Simulation summary

the SnSb₂Te₄(0001)/BP(110) interface was studied in r2SCAN+rVV10, where its work per unit area to separate the interface into two free surfaces equals 0.513 J/m^2, its shortest nearest-neighbor distance across the interface equals 2.29 Å and its interfacial dipole shift equals -0.742 eV.
the Hf₃Al₃C₅(0001)/YScO₃(001) interface was studied in r2SCAN+rVV10 (remark: this method failed a lab check: work of separation), where its work per unit area to separate the interface into two free surfaces equals 2.76 J/m^2.
Within r2SCAN+rVV10 with HSE06 band edges, PtSe₂(0001)/BP(111)B (remark: this method failed a lab check: a barrier's change between two metals on one substrate) is found to have a φBn of 1.14 eV and a φBp of 0.815 eV.
Within r2SCAN+rVV10, Fm-3m TiN(100) on I4/mmm Ba2HfS4(001) is found to have a shortest nearest-neighbor distance across the interface of 2.77 Å and an interfacial dipole shift of -0.198 eV.
the Hf(0001)/hexagonal MoTe₂(0001) interface was studied in r2SCAN+rVV10 (remark: this method failed a lab check: work of separation), where its work per unit area to separate the interface into two free surfaces equals 1.52 J/m^2.
the ZrN(100)/ZrRu(100) interface, lattice match 2 was studied in r2SCAN+rVV10, where its work per unit area to separate the interface into two free surfaces equals 3.22 J/m^2, its shortest nearest-neighbor distance across the interface equals 2.16 Å and its contact potential equals -1.88 eV.
Within r2SCAN+rVV10 with HSE06 band edges, the RbI(100)/hexagonal MoTe₂(0001) interface, lattice match 2 is found to have a valence band offset ΔEv (positive if lower in MoTe₂) of -0.936 eV and a conduction band offset ΔEc (positive if lower in MoTe₂) of 2.46 eV.
I4mm Pb2ZrTiO6(110) [perovskite (100)] on P213 ZrOS(100) was studied in r2SCAN+rVV10, where its work per unit area to separate the interface into two free surfaces equals 2.31 J/m^2, its shortest nearest-neighbor distance across the interface equals 2.05 Å and its interfacial dipole shift equals -0.771 eV.
Within r2SCAN+rVV10 with HSE06 band edges, F-43m GaP(111)B on P63/mmc SrCuAs(0001) is found to have a valence band offset ΔEv (positive if lower in SrCuAs) of -0.681 eV and a conduction band offset ΔEc (positive if lower in SrCuAs) of 1.01 eV.
Within r2SCAN+rVV10, Fm-3m Ag(100) on I4/mmm Sr2TiO4(001), fit 2 (remark: this method failed a lab check: work of separation) is found to have a work per unit area to separate the interface into two free surfaces of 0.838 J/m^2.
Ag(100)/BaZrN₂(001) was studied in r2SCAN+rVV10 with HSE06 band edges (remark: this method failed a lab check: a barrier's change between two metals on one substrate), where its φBn equals 0.842 eV and its φBp equals 1.14 eV.
Within r2SCAN+rVV10, the Li(110)/Zr₅Si₃(10-10) interface is found to have a work per unit area to separate the interface into two free surfaces of 1.90 J/m^2, a shortest nearest-neighbor distance across the interface of 2.55 Å and a contact potential of -1.09 eV.